Simulation summary

LiLuF4 [P-42c] by r2SCAN → density 6.26 g/cm³, energy above competing phases 17 meV/atom, cohesive energy 5.56 eV/atom [experimental value: LiLuF4 (scheelite, I41/a): density = 6.19 g/cm³ (single crystal)]
NaSi2 [P-3m1] by optB86b-vdW → density 2.00 g/cm³, energy above competing phases 83 meV/atom, states at Fermi level 0.42 per eV per atom [experimental value: NaSi2 (tetragonal): density = 1.32 g/cm³]
CdSbAs [I212121] by HSE06 → calculated band gap 0.45 eV
Ta2NbB2 (201) surface [Cmmm] by r2SCAN → work function 4.46 eV
Zn2W3O8 [R3m] by r2SCAN+U → shear modulus 63.6 GPa, Young's modulus 168 GPa
Sr2BeAl [R3m] by r2SCAN+rVV10 → bulk modulus 21 GPa
KAu2In3 [P6/mmm] by PBEsol → density 8.63 g/cm³, energy above competing phases 78 meV/atom, states at Fermi level 0.44 per eV per atom
Mo5Ru3Al2 (105) surface [P4/mmm] by r2SCAN → surface energy 2.69 J/m²
Ir3Ge7 (110) surface [Im-3m] by r2SCAN → surface energy 1.16 J/m²
II-Ni4Nb2O9 by r2SCAN+U → bulk modulus 180 GPa
ScIn(PO4)2 [I-4m2], temperature: 300 by HSE06 → lattice thermal conductivity in its best direction at 300 K by the Boltzmann equation in HSE06 9.03 W/(m K), mean lattice thermal conductivity with one isotope of each element at 300 K by the Boltzmann equation in HSE06 7.77 W/(m K), share of the heat-carrying phonons' scattering that is by four-phonon collisions at 300 K by the Boltzmann equation in HSE06 6.1 %, free path beyond which half of the heat is carried at 300 K by the Boltzmann equation in HSE06 22.0 nm, lattice thermal conductivity along a at 300 K by the Boltzmann equation in HSE06 7.11 W/(m K), lattice thermal conductivity along b at 300 K by the Boltzmann equation in HSE06 7.11 W/(m K)
K3Na4Mn12Ga4As12Te4 [P-3m1], (0001) surface by r2SCAN → surface energy 0.32 J/m²